Calculated properties

| compound | space group | system | theory | remark | result |
|---|---|---|---|---|---|
| Mo3Pd13 | Amm2 | Cu substituting for Pd (site 1 of 7), 1 in 26 | r²SCAN | - | substitution energy E_sub 0.25 eV |
| La2Ni3IrSn4 | P-4m2 | neutral tin-site vacancy (site 1 of 3), pure-element reservoirs, 30-atom supercell | HSE | doubtful: it includes the strain energy of another functional's geometry | energy of formation 2.58 eV |
| Sn5Ge7 | Cm | substitutional thallium impurity at the tin site (site 2 of 5), 1 out of 10 | HSE | - | density of states within about 0.4 eV of the Fermi energy 0.133 states/eV per atom |
| LiNbO3-type MgTiO3 | - | - | MACE-MPA-0 (machine-learned potential) | - | stiffness matrix element C44 63.45 GPa; Poisson's ratio (Hill) 0.290 |
| TiAu4 | C2/m | substitutional cobalt impurity at the titanium site, 1 out of 6 | HSE | doubtful | substitution energy E_sub 0.86 eV |
| ordered ThTlAuSe2.5S0.5 | Amm2 | - | PBE0 | - | theoretical VBM–CBM gap 2.75 eV |
| Ta3B4 | Immm | - | AM05 | - | density of states within about 0.4 eV of the Fermi energy 0.273 states/eV per atom |
| Mo4Cr | I4/m | - | r²SCAN | - | unit-cell edge length a 6.923 angstrom; length of lattice vector c 3.098 angstrom |
| ordered Hf0.5Zr0.5C | P-3m1 | neutral zirconium-site vacancy (site 1 of 2), periodic cell with 36 atoms | r2SCAN+SOC | - | density of states within about 0.4 eV of the Fermi energy 0.282 states/eV per atom |
| Pt3AgCu8 | - | (001)-oriented film, roughly 13 Å in thickness, a {111} face of the cubic parent, outermost copper substituted with cobalt | HSE | - | magnetic moment per atom 0.39 Bohr magnetons per atom |
| TiNiCu2(0 1 0) | P21/m | thickness t = 5.6 Å | HSE | doubtful: it includes the strain energy of another functional's geometry | surface energy 1.90 J/m² |
| Zr2Ti3Si4 | P21/c | - | HSE | - | density of states within about 0.4 eV of the Fermi energy 0.456 states/eV per atom |